| formula | space group | theory | magnetization M [Bohr magnetons per atom] |
|---|---|---|---|
| AgAuCs2O2 | #12 | DFT-r2SCAN | 0.0 |